First-principles data

A surface Si atom (bonded to 4 Ni and Si, and to Cl of the adsorbate; level with the adsorbate-free surface's top heavy atom) beside intact adsorbed AlMeCl2 on bare Pnma-NiSi(010) (shortest cell edge along b) (adsorbed at an areal density of 0.89/nm²) was studied in RPBE ΔSCF on r2SCAN+rVV10 geometries (remark: its lab check passed, but had no case like this; the thin slab distorts; the surface is metastable, as it has a lower form; at best metastable, as a reacted form is lower), where its Si 2p3/2 binding energy (referenced to the Fermi level, calibrated to one measured line) equals 100.00 eV and its Si 2p3/2 binding energy shift relative to the substrate peak equals 0.32 eV.

Within r2SCAN meta-GGA, a Zn atom (bonded to 4 O; 3.61 Å from the defect) at an O vacancy (charge 0; the missing O was bonded to 1 Ga and 3 Zn; nearest metals Zn at 1.6 Å, Ga at 1.6 Å, Zn at 1.8 Å, Ga at 3.0 Å and Zn at 3.0 Å) in amorphous oxide of Ga and Zn in the atomic ratio 1:1 (remark: such values missed their lab check; a learned potential made the glass; the sign means little, as η is near 1) is found to have a ⁶⁷Zn C_Q of -12.0 MHz and a quadrupolar asymmetry parameter η_Q of 0.94.

A N interstitial adjacent to substitutional Ti on the Hf site in monoclinic hafnium oxide in P21/c, monoclinic (spin state with total moment 1 μB for defect charge +2 and 0 μB for defect charge +1) was studied in HSE06 hybrid DFT (remark: a lower electronic state was found; the host also self-traps holes; from an extrapolated curve; such barriers missed their lab check, and real ones can be far lower), where its classical h⁺ capture barrier (CCD curve crossing, q_initial = +1) equals 0.00 eV.

One impact of a neutral 25 eV Xe atom on Si(100)-(2×1), with one H on each dimer atom (incident along the normal, on a line that passes 1.92 Å from Si 1.2 Å below the top and 0.14 Å from Si 2.5 Å below the top, slab at 0 K) was studied in RPBE on r2SCAN geometries (remark: not checked against measurements; not converged with the k-mesh; one trajectory, not a mean), where its lasting ΔE: relaxed slab with Xe and whatever it lost, at rest, minus pristine slab and free Xe equals 11.70 eV.

interstitial H in amorphous In-W oxide (In:W = 14:1) was studied in r2SCAN meta-GGA (remark: a learned potential made the glass; not checked against measurements; the RPA puts such levels lower in energy; single trapped electrons weren't searched, and may be lower in hybrids), where its (+1/-1) transition level standard deviation over samples (most stable site per charge, only hydride configurations in the -1 state) equals 0.16 eV.

Within r2SCAN meta-GGA, an O atom (bonded to 3 In, 1 Ga and 1 Zn; to 3 In and 1 Ga without the defect; 2.82 Å from the defect) at an O vacancy holding one H (charge -1; as H on metal; the missing O was bonded to 3 In and 1 Zn; nearest metals In at 1.9 Å, Zn at 2.2 Å, In at 2.3 Å, In at 2.5 Å and Ga at 3.2 Å) in amorphous In-Ga-Zn oxide (In:Ga:Zn = 4:1:1) (remark: not checked against measurements; a learned potential made the glass; it may ionize in a larger cell; metals trap two of the electrons, and in HSE06 such forms are almost never as stable as charge +1; without the cell's charged background, about 0.2 eV higher per unit of positive charge; with the core hole its sign may differ) is found to have an initial-state chemical shift of the O 1s binding energy from its mean in the defect-free film of -0.24 eV and an initial-state contribution to the O 1s binding energy shift, referenced to the same atom with no defect present of 0.10 eV.

A C interstitial in rhombohedral bismuth selenide in R-3m, rhombohedral was studied in DD-RSH-CAM, where its nearest-neighbour C–Se distance, charge state +4 equals 1.84 angstrom, its nearest-neighbour C–Se distance, charge state +3 equals 1.87 angstrom, its nearest-neighbour C–Se distance, charge state 0 equals 1.81 angstrom and its nearest-neighbour C–Se distance, charge state -2 equals 1.90 angstrom.

Within r2SCAN meta-GGA, a Zn atom (neighbours O at 1.85, 1.92 and 1.96 Å; nearest metal Zn at 2.73 Å; 2.33 Å from the defect) at an O vacancy holding one H (charge 0; as H on metal; the missing O was bonded to 1 In and 3 Zn; nearest metals Zn at 1.8 Å, Zn at 2.3 Å, Zn at 2.3 Å, In at 3.1 Å and Zn at 3.6 Å) in amorphous In-Ga-Zn oxide (In:Ga:Zn = 2:1:2) (remark: a learned potential made the glass; this form is never the stable one in HSE06) is found to have a s-orbital spin population in the atom's PAW sphere of 0.008 electrons, a p spin population ρ_p inside the atom's PAW sphere of 0.017 electrons and a d-projected spin population within the atomic PAW sphere of 0.014 electrons.

F diffusion along the Σ13 (31-40)[0001] symmetric tilt grain boundary in hcp Ru was studied in DFT (PBEsol) (remark: the same calculation in r2SCAN missed its lab check), where its energy change on segregation from the lowest-energy site in bulk Ru (negative if energetically favourable) equals -1.94 eV.

Within optB88-vdW//rev-vdW-DF2, SiH2I2(ads) → SiH2I(ads) + I(ads) on Si-terminated CoSi2(111), CO-precovered at 3.6 nm⁻² (in-plane cell area 1.12 nm²) (remark: not checked against measurements) is found to have a reaction energy at infinite separation of the adsorbed species of -0.51 eV.

Nb_Mo defect at a depth of 0.1 Å in Mo/Si-terminated tetragonal MoSi2(110) was studied in rev-vdW-DF2, where its Nb z-coordinate relative to the top atoms of the clean slab (positive towards vacuum) equals 0.08 angstrom, its Nb displacement from the ideal lattice site equals 0.18 angstrom, its Nb–Si nearest-neighbour distance equals 2.65 angstrom, its AIM atomic charge q_Nb equals 0.70 e and its greatest distance moved by a host atom equals 0.05 angstrom.

interstitial C near the interface of SiO2 on the polar faces of 4H-SiC (model 3) (4.8 Å into the amorphous SiO2 from interface 1, the Si face, (0001), of 4H-SiC against SiO2, bonded to 1 O + 1 Si at charge +2, bonded to 1 O + 2 Si at charge -2, Fermi level at the VBM of 4H-SiC, against graphite) was studied in HSE06 hybrid DFT (remark: one site in one model; includes a wider rearrangement of the stack; its depth differs with its charge; not checked against measurements), where its E^f (q = +1) equals 4.21 eV and its E^f (q = -1) equals 7.53 eV.

Within rev-vdW-DF2//r2SCAN+rVV10, AlEt3 adsorbed on bare bixbyite In2O3(111) (not dissociated, surface concentration 0.56E14 cm-2) (remark: not checked against measurements; counts from the monomer, though the vapour can be largely dimers; at best metastable, as a reacted form is lower in r2SCAN+rVV10) is found to have an adsorption energy, negative when adsorption is favourable of -2.07 eV.

The band of the C-H stretch of CH bonded to three C (the lower in wavenumber of 2 such; one mode per cell) at the reacting site after the step C-H* + Hf(NMe2)4 → C-Hf(NMe2)3* + HNMe2 on diamond(111) with 1 ML of H (one on each surface C atom) (in-plane cell area of 0.9 nm²) was studied in r2SCAN+rVV10 (remark: the product may have lower forms), where its ν̃_harm equals 2848 1/cm, its Morse-corrected vibrational frequency equals 2707 1/cm and its ω_harm (D in place of H) equals 2091 1/cm.

Within rev-vdW-DF2, the reaction Rh(hfac)(CO)2* + O* → Rh(hfac)(CO)* + CO2* on Rh(211) precovered with 5.6 O per nm² (1.78 nm² cell, hfac: hexafluoroacetylacetonate) (remark: this method missed its lab check on clean surfaces' barriers; the barrier may be too high, as the path starts above the reactants' lowest state; the clean surface's value is doubtful; the barrier may be too low, as DFT didn't follow the whole path; it binds differently on the clean surface; the clean surface's cell may differ in width) is found to have a change in apparent activation energy relative to the clean surface, both measured from the gas phase of 2.64 eV.

Within HSE06 ΔSCF, a Si atom (bonded to 2 O at 1.59 to 1.60 Å, 1 H at 1.65 Å and 1 Si at 2.30 Å; bonded to the added H; 0.2 Å into the Si from the Si/SiO2 interface at the channel's upper face) at interstitial H (charge +1; 0.9 Å into the Si from the Si/SiO2 interface at the channel's upper face) in a stack of HfO2/SiO2 on Si(001) (remark: atoms' shifts narrowly missed their lab check; one small model of the interface; the frozen core made Si's shifts 12% too large in test molecules) is found to have a ΔE_B(Si 2p) referenced to the mean E_B inside the Si without the defect of 2.92 eV.

Within ωB97X-V, gaseous triplet Ru(C2H5)Cl4I (remark: spin-contaminated; a species has a lower, rearranged form; a species is a high-lying triplet, not what would really form) is found to have a net dipole moment of 2.62 D.

N2H4* decomposition to 2 NH2* on the (211) surface of iridium already carrying 1.6 cyclopentadienyl (Cp) groups per square nanometer (in-plane cell area 1.82 nm²) was studied in r2SCAN+rVV10//rev-vdW-DF2 (remark: the same calculation in rev-vdW-DF2 missed its lab check on clean surfaces' barriers), where its E_TS − E_IS, with the adsorbed reactant as initial state equals 0.26 eV and its reverse activation energy relative to the separately adsorbed products equals 2.89 eV.

Within DFT-LDA, perovskite CaTiO3 with 1 Ca replaced by Na and 1 O by F in a supercell of 8 formula units (lowest-energy configuration found, zero stress, space group Pm, pseudocubic axes with a ≤ b ≤ c) (remark: not checked against measurements) is found to have a lattice parameter a of 3.762 angstrom, a lattice parameter b of 3.771 angstrom, a c-axis length of 3.772 angstrom and a cell volume per formula unit of 53.50 Å3.

Within transition-state theory on rev-vdW-DF2//r2SCAN+rVV10, the etch step (*Ge)2GeI2 + HI(g) → (*Ge)GeI3 + *GeH (HI breaking the Ge-Ge back bond; once the site has reacted with 1 HI) on Ge(100)-(2×1), with one H on each dimer atom (1.28 nm² cell) (remark: r2SCAN+rVV10 missed its lab check on barriers; a lower path may exist) is found to have a log10 of the elementary-step rate per free surface site in s⁻¹ from the gas at p = 1 Torr and T = 25 °C of -10.8, a log10 of the elementary-step rate per free surface site in s⁻¹ from the gas at p = 1 Torr and T = 250 °C of -4.9, a log10 of the elementary-step rate per free surface site in s⁻¹ from the gas at p = 1 Torr and T = 600 °C of -1.6, a base-10 logarithm of the first-order rate constant in s⁻¹ for reaction of the adsorbed reactant at 25 °C of -5.2, a base-10 logarithm of the first-order rate constant in s⁻¹ for reaction of the adsorbed reactant at 250 °C of 2.3 and a base-10 logarithm of the first-order rate constant in s⁻¹ for reaction of the adsorbed reactant at 600 °C of 6.3.

Ca on Al's site next to Zr on Al's site in wurtzite AlN in P63mc (charge -1, spin 1/2, about Cs symmetry, nucleus: Zr with 5 N at 2.07 to 2.73 Å, part of the defect and with the most spin) was studied in PBEsol on HSE06 geometries (remark: hardly checked against measurements for such a metal; much of the isotropic part may be the PAW potential's error; the isotropic part is numerically unsure by about 3 MHz; the orbital term is left out, and may be large; the isotropic part lacks core polarization), where its isotropic component of the ⁹¹Zr hyperfine tensor equals 21.7 MHz.

Within DD-PBE0 on HSE06 geometries, substitutional Mg on the Al site adjacent to substitutional Mg on the Al site in sapphire (alumina) (charge -1, spin 1/2, about C1 symmetry, nucleus: Al with 6 O at 1.83 to 2.01 Å, 1.83 Å from the atom with the most spin) is found to have a ²⁷Al quadrupolar coupling constant of 2.76 MHz and a net unpaired spin inside the atomic Voronoi polyhedron of -0.008 electrons.

Within transition-state theory on r2SCAN+rVV10, the reaction Si-O + CH3OH → Si-OCH3 + H-O of one molecule with one Si-O bond in amorphous Zn2SiO4 (at one 1.66 Å bond picked as typical, with the attacked Si bonded to 4 O, and the leaving O to 2 Si and 1 Zn at angles of 120° and 121° to the bond) (remark: not checked against measurements; a learned potential made the glass; other bonds change too; may be several orders of magnitude too high; the search is unsure in glasses with a metal; includes a lasting rearrangement of the glass; a higher saddle may lie on the way; no tunnelling or back reaction) is found to have a log₁₀ of the pseudo-first-order rate constant per bond in s⁻¹, in equilibrium with gas at 1 bar and 25 °C of -51.6.

The reaction Si-Si + H2 → Si-H + H-Si of one molecule with one Si-Si bond in amorphous SiO_x (x = 1.5) in a supercell of composition Si44O66 (at one 2.41 Å bond picked as typical, with the attacked Si bonded to 4 Si, and the leaving Si to 2 O and 2 Si at angles of 102°, 110° and 118° to the bond) was studied in transition-state theory on r2SCAN+rVV10 (remark: not checked against measurements; the glass is a bond-switching model; other bonds change too; may be several orders of magnitude too high; no tunnelling or back reaction), where its base-10 logarithm of the unimolecular rate constant in s⁻¹ for reaction of the pre-reactive complex at 25 °C equals -29.2 and its log₁₀ of the pseudo-first-order rate constant per bond in s⁻¹, in equilibrium with gas at 1 bar and 25 °C equals -30.8.

the reaction MoCp(CO)2(NO)* → Mo(cyclo[CCHCHCHCH])(CO)2(NO)* + H* on Mo(321) precovered with 10.8 NH per nm² (in-plane cell area 1.67 nm²) was studied in r2SCAN+rVV10//rev-vdW-DF2 (remark: the same calculation in rev-vdW-DF2 missed its lab check on clean surfaces' barriers; the surface itself rearranges; an adsorbed state may be short-lived; it may split as it lands; the barrier may be far too high, as the path may not begin at the reactant's lowest pose), where its E_TS − E_IS, with the adsorbed reactant as initial state equals 1.20 eV.

(101) cleavage of tetragonal titanium trialuminide in I4/mmm, tetragonal (D0_22 structure, stepped cleavage in a 5.06 × 7.40 Å cell, γ = 73°) was studied in PBEsol on rescaled r2SCAN geometries (remark: not checked against measurements; may be of another magnetic state), where its relaxed work of separation W_sep for the lowest-energy structure found with r2SCAN (both surfaces combined) equals 3.89 J m⁻².

a CuInP2S6-type monolayer of AgBiP2Se6 (uniform polarization reversal at fixed lattice, starting with the dipole pointing up, s is the path length over all atoms) was studied in r2SCAN+rVV10 (remark: not checked against measurements), where its electrostatic potential difference Δφ at reaction coordinate s = 0.06 Å, vacuum above minus below equals 0.07 V, its electrostatic potential difference Δφ at reaction coordinate s = 0.16 Å, vacuum above minus below equals 0.05 V, its electrostatic potential difference Δφ at reaction coordinate s = 0.25 Å, vacuum above minus below equals 0.03 V, its electrostatic potential difference Δφ at reaction coordinate s = 0.33 Å, vacuum above minus below equals 0.01 V and its electrostatic potential difference Δφ at reaction coordinate s = 0.41 Å, vacuum above minus below equals 0.00 V.

Within r2SCAN meta-GGA, Be on In's site next to O on P's site in zinc-blende InP in F-43m (charge +2) (remark: such values missed their lab check, which had only other elements; one k-point can split like atoms by about 0.3 eV) is found to have a P 2p initial-state CLS (binding-energy scale, perfect-crystal reference) of one atom at a distance of 4.4 Å from the defect centre of 0.61 eV, an initial-state In 3d core-level binding-energy shift relative to the perfect crystal, averaged over 2 atoms 4.5 Å from the defect center of 0.33 eV, an In 3d initial-state CLS (binding-energy scale, perfect-crystal reference) of one atom at a distance of 4.6 Å from the defect centre of 0.26 eV, an initial-state In 3d core-level binding-energy shift relative to the perfect crystal, averaged over 2 atoms 4.8 Å from the defect center of 0.25 eV, an initial-state P 2p core-level binding-energy shift relative to the perfect crystal, averaged over 2 atoms 5.8 Å from the defect center of 0.64 eV and a P 2p initial-state CLS (binding-energy scale, perfect-crystal reference) of one atom at a distance of 5.9 Å from the defect centre of 0.64 eV.

a V_O–2H complex near the Al2O3/GaN(0001) interface (interface 1 between GaN (Ga face, (0001)) and amorphous Al2O3, 2.7 Å into the Al2O3) was studied in r2SCAN meta-GGA (remark: one site in one model; includes a wider rearrangement of the stack; a lower structure may be missing; not checked against measurements), where its passivation energy ΔE_pass w.r.t. molecular H2 at E_F − E_VBM = E_g/2 in GaN (< 0 if exothermic) equals 1.29 eV.

An In atom (with a share of the trapped electrons; neighbours O at 2.13, 2.18, 2.24 and 2.39 Å; nearest metal Ga at 2.73 Å; 1.68 Å from the defect) at an O vacancy (charge 0; the missing O was bonded to 2 In and 1 Ga; nearest metals Ga at 1.5 Å, In at 1.7 Å, In at 2.2 Å, Ga at 3.3 Å and Ga at 3.5 Å) in In-Ga-Zn oxide (amorphous, 1:1:2 metal atomic ratio) was studied in LAK ΔSCF on r2SCAN geometries (remark: not checked against measurements; a learned potential made the glass), where its E_B(In 3d) − ⟨E_B(In 3d, defect-free film)⟩ equals -0.29 eV.

the third transition state in the aqueous cleavage of the Si-Ge bond of Si(GeH3)(OH)2-GeH3 (a cluster model of SiGe) by HF with HCl (3 further explicit waters, etchant at 1 mol/L, its parts already together, associative path; at this point: Si-Ge breaks) was studied in B3LYP-D4/C-PCM, where its interatomic distance r(Si-Ge) for the bond to the departing group equals 3.268 angstrom and its magnitude of the unstable-mode frequency equals 46 1/cm.

Within HSE06 hybrid DFT, V_Ga close to the interface of Al2O3 on the Ga-terminated (001) face of GaAs (distance into GaAs from interface 1 of 0.8 Å, interface 1 being the upper (001) face of GaAs with cation termination, against Al2O3, neighbours 2 As + 2 O) (remark: one site in one model) is found to have a net spin moment of the cell at charge 0 of 1 Bohr magnetons, a shortest O-As distance across the vacancy in charge state 0 of 1.80 angstrom and a maximum on-site spin moment from Hirshfeld partitioning, on As, charge state 0 of 0.58 Bohr magnetons.